First-principles data

* bare Si(111), with adatoms and rest atoms (2×2), etch step CH2F2(g) → CH2F (on 1 Si) + F (on 1 Si) (CH2F2 breaking its C-F bond), 1.54 nm² cell: RPBE//r²SCAN+rVV10 (remark: not checked against measurements) adsorption energy of the unreacted molecule (negative = exothermic) 0.08 eV, reaction energy relative to the separated reactants -2.66 eV
* gaseous Cr(C6H6)(CO)2, name: (benzene)dicarbonylchromium: G0W0@ωB97X-D3(BJ)//ωB97X-D3(BJ) (remark: not checked against measurements; a ground state's spin is unsure) electron binding energy of occupied level 7, numbered downward from the highest with degenerate levels taken together 10.6 eV, electron binding energy of occupied level 8, numbered downward from the highest with degenerate levels taken together 10.7 eV, electron binding energy of occupied level 9, numbered downward from the highest with degenerate levels taken together 12.9 eV, electron binding energy of occupied level 10, numbered downward from the highest with degenerate levels taken together 13.5 eV, electron binding energy of occupied level 11, numbered downward from the highest with degenerate levels taken together 14.8 eV, electron binding energy of occupied level 12, numbered downward from the highest with degenerate levels taken together 14.9 eV